At the r2SCAN+U level, fresnoite-type Rb$_{2}$V$_{3}$O$_{8}$ (element: Na) shows a calculated bandgap of the Na-filled structure of 0.74 eV.